Calculated properties

Within WC, InGaAl4N3P3 in Cm (remark: doubtful: it includes the strain energy of another functional's geometry) is found to have a Ga<sub>2</sub>Al<sub>4</sub>N<sub>3</sub>P<sub>3</sub>–In<sub>2</sub>Al<sub>4</sub>N<sub>3</sub>P<sub>3</sub> mixing energy (Cm endmembers as reference) of -3.090 meV atom⁻¹.